DFT results

At the PBEsol level, a free-standing 2D crystal of Sb₃Ga₃Se₆Te₂S (remark: doubtful: the cell and its end members may not have kept one structure) shows a mixing energy relative to isostructural SbGaSe₂Te and SbGaSe₂S sheets of -3.514 meV/atom.